Calculated properties

Formula, Space group, measured, Functional, Result
monoclinic Ba2Zn2Al, "C2/m, #12", -, r2SCAN, real relative permittivity (n² − k²) at 633 nm -3.0; absorptive part ε2 of the complex permittivity for 633 nm light 13
hexagonal AuVS2, "P63/mmc, #194", -, r2SCAN, average partial charge on gold by Bader partitioning 0.16 e; average partial charge on vanadium by Bader partitioning 1.43 e; average partial charge on sulfur by Bader partitioning -0.80 e
orthorhombic Ti4Rh3Cu4, "Immm, #71", -, r2SCAN, enthalpy of formation -0.5 eV/atom
YHfF7, P21, -, r2SCAN, elastic stiffness C46 3.9 GPa
TlBO2, P41, -, r2SCAN, elastic stiffness C16 -0.5 GPa
LiSrGa, I4/mmm, -, r2SCAN, "L* 78; redness (a*) 0.00; color parameter b* -1; CIE 1976 a,b chroma 1"
La2TiPd3As4, P-4m2, -, r2SCAN, ρλ product along the least favorable axis 135 ×10⁻¹⁶ Ω m²; spin polarization of the current -18 %
monoclinic Sn2SiS4, "P21/c, #14", -, r2SCAN+rVV10 shifted to the HSE06 gap, refractive index nb at 589 nm 2.94; refractive index n at 8° from [100] (λ = 589 nm) 2.95; refractive index at 589 nm approximately along c* 3.11
cubic MgZn3S4, "P-43m, #215", -, r2SCAN, elastic stiffness C11 97.5 GPa; elastic stiffness C12 60.9 GPa; elastic stiffness C44 42.9 GPa
tetragonal Ti2VRh, "P4/mmm, #123", -, r2SCAN, magnitude of CQ(V) 5.31 MHz; maximum vanadium nuclear quadrupole resonance (NQR) frequency 1.14 MHz; electric field gradient (EFG) Vzz at rhodium nuclei -5.70 ×10²¹ V/m²; ηQ(Rh) 0.00
LiMgIn2Br5, Cmc21, -, r2SCAN+rVV10, electric field gradient (EFG) Vzz at lithium nuclei 0.081 ×10²¹ V/m²; ηQ(Li) 0.60; magnitude of CQ(Li) 0.079 MHz; maximum lithium nuclear quadrupole resonance (NQR) frequency 0.042 MHz; electric field gradient (EFG) Vzz at magnesium nuclei 0.30 ×10²¹ V/m²; ηQ(Mg) 0.04
BiTiS2, P2/c, -, r2SCAN, 6s-projected electron count per Bi site in the occupied bands 1.9; mean energy of the filled bismuth 6s states measured from the Fermi level -11.07 eV; 6p-projected electron count per Bi site in the occupied bands 2.8; mean energy of the filled bismuth 6p states measured from the Fermi level -3.24 eV; 3d-projected electron count per Ti site in the occupied bands 2.7; mean energy of the filled titanium 3d states measured from the Fermi level -3.23 eV
rhombohedral PtTi3Se6, "R-3, #148", -, r2SCAN, DOS at the Fermi level 0.34 per eV per atom
cubic Y12Co6Zn, "Im-3, #204", -, r2SCAN, electron population outside the atomic regions per formula unit 1.39
triclinic V6O5F19, "P1, #1", -, HSE06, largest unsigned sphere-projected magnetic moment among vanadium sites 0.74 μ_B
monoclinic C16H14INO, "P21, #4", -, r2SCAN+rVV10, conduction-band effective mass 4.40 m_0
Cs2PbGeCl6, Fm-3m, -, r2SCAN+rVV10, volume per atom 32 Å^3/atom
orthorhombic Ni2CuGa, "Pmmn, #59", -, r2SCAN, absorption cross section per unit volume of a small sphere in water from 400 to 700 nm 22 μm²/μm³; absorption cross section per unit volume of a small sphere in water from 700 to 1350 nm 5.7 μm²/μm³
tetragonal CaZn3Al, "I4mm, #107", -, r2SCAN, elastic stiffness C11 102 GPa; elastic stiffness C12 27.1 GPa; elastic stiffness C13 52.0 GPa; elastic stiffness C33 93.3 GPa; elastic stiffness C44 26.6 GPa; elastic stiffness C66 27.5 GPa
triclinic C10H5Cl2NO2, "P-1, #2", -, r2SCAN+rVV10 shifted to the HSE06 gap, refractive index n at 27° from [100] (λ = 589 nm) 1.61; refractive index at 589 nm in a direction 19° from the b axis 1.99; RI at 589 nm (27° from the c axis) 2.32
Ca2Ir12Si7, P-6, -, r2SCAN, average QTAIM atomic volume of Ca 11.9 Å^3; average QTAIM atomic volume of Ir 19.1 Å^3; average QTAIM atomic volume of Si 8.5 Å^3
tetragonal La4Au2N, "I4/mmm, #139", -, r2SCAN, total DOS at the Fermi energy calculated with SOC 0.80 per eV per atom
tetragonal CsCmTe4, "P4/nbm, #125", -, r2SCAN+rVV10, E(VB) − E(VB−1) in the spin channel of the valence-band maximum 0.56 eV
orthorhombic BaPdTlPb, "Cmc21, #36", -, r2SCAN, absorption cross section per unit volume of a small sphere in water from 400 to 700 nm 17 μm²/μm³; absorption cross section per unit volume of a small sphere in water from 700 to 1350 nm 7.5 μm²/μm³
tetragonal Hf2CoIr2CuGa2, "P-4m2, #115", -, r2SCAN, ρλ product along the least favorable axis 15.4 ×10⁻¹⁶ Ω m²
Y3Zn3Sn2, Cmcm, -, r2SCAN, ρλ product along the least favorable axis 36.9 ×10⁻¹⁶ Ω m²; spin polarization of the current 34 %
monoclinic TaW, "C2/m, #12", -, r2SCAN, ρλ product along the least favorable axis 10.2 ×10⁻¹⁶ Ω m²
rhombohedral RbSr2IO6, "R-3, #148", -, r2SCAN, distance between the nearest iodine and oxygen atoms 1.89 Å; distance between the nearest strontium and oxygen atoms 2.48 Å; distance between the nearest rubidium and oxygen atoms 2.75 Å
orthorhombic Tl2InMoF6, "Pmmn, #59", -, r2SCAN+U, enthalpy of formation -2.3 eV/atom
tetragonal Ba2Pt4ZnIn3, "P-4m2, #115", -, r2SCAN, volume per atom 24 Å^3/atom
trigonal Mn2N, "P-31m, #162", Mn2N (phase not stated): density = 6.51 g/cm³ (X-ray), r2SCAN, rigidity modulus 84.8 GPa; tensile modulus 201 GPa; Poisson's ratio ν 0.19; density 6.18 g cm⁻³; modulus of hydrostatic compression 107 GPa; universal elastic anisotropy index 0.01
SrY2PtO5, P4/mbm, -, r2SCAN, average partial charge on strontium by Bader partitioning 1.62 e; average partial charge on yttrium by Bader partitioning 2.19 e; average partial charge on platinum by Bader partitioning 0.68 e; average partial charge on oxygen by Bader partitioning -1.34 e